Simulation summary

With r²SCAN, we obtain for monoclinic HfTi3Si2Ge2 (Pm, no. 6) a lattice parameter a of 5.106 Å, a b-axis lattice constant of 3.715 Å, a lattice parameter c of 6.716 Å, a density of 6.823 g/cm^3, an avg. NN distance rNN of 2.547 Å and an angle between the a and c axes of the conventional cell of 90.55 degrees.
With MACE-MPA-0 (machine-learned potential), we obtain for trigonal Ge2BiAsTe5 (P3m1, no. 156) (P3m1 configuration, 10% heteroatomic pairs) (remark: doubtful: it includes the strain energy of another functional's geometry) a total energy minus that of the P3m1 configuration in which 20% of pairs are unlike of 12.25 meV/atom.